Simulation summary

TASK predicts that a C vacancy near the interface of SiO2 on 4H-SiC(11-20) (3.8 Å past interface 1 into 4H-SiC, position bonded to 4 silicon atoms) (remark: one site in one model; a metastable level in HSE06; the same calculation in HSE06 missed its lab check) has an ε(0/-1) − E_VBM, 4H-SiC of 2.60 eV and an ε(-1/-2) − E_VBM, 4H-SiC of 2.42 eV.